First-principles data

## Pd3Sn4 (R-3m)
SevenNet-0 (machine-learned potential) results
ΔE_f: -0.46 eV atom⁻¹

## InGa5As5Sb (Pm), As_i^0, 24-site supercell, all Δμ = 0 relative to the elemental phases
MACE-MPA-0 (machine-learned potential) results
formation energy E_f: 2.21 eV

## CaAuGa (C2/m), (100) surface, 7.7 Å slab
PBEsol results
electronic DOS in a window of about ±0.2 eV centered on the Fermi energy: 0.685 states/eV per atom

## Nb3VMo2Al2 (C2)
PET-OMAD-S (machine-learned potential) results
transverse wave speed c_T in a polycrystalline solid: 3.093 km s⁻¹
θ_D from the mean sound velocity: 411.4 K

## Rb2K2CdP2 (R-3m), (11-20) surface, 11.6 Å film
r2SCAN results
surface energy σ: 0.27 J/m²

## Zr2AuAl2 (P4/mbm), Pd_Au, 1-in-8 replacement
AM05 results
remark: doubtful: it includes the strain energy of another functional's geometry
substitution energy E_sub: -0.21 eV

## Ca2MnO4 (Pbam), (010) surface, 9.2 Å slab
PBEsol+U results
maximum atom-resolved spin moment: 3.195 μB

## ordered LiBr0.5I0.5 (Cm)
PET-OMat-S+D3(BJ) (machine-learned potential) results
VRH shear modulus G: 5.92 GPa
Young's modulus (Voigt–Reuss–Hill average): 16.19 GPa
Hill-averaged Poisson ratio: 0.367
polycrystalline P-wave velocity: 2.888 km s⁻¹
transverse wave speed c_T in a polycrystalline solid: 1.324 km s⁻¹
θ_D from the mean sound velocity: 147.9 K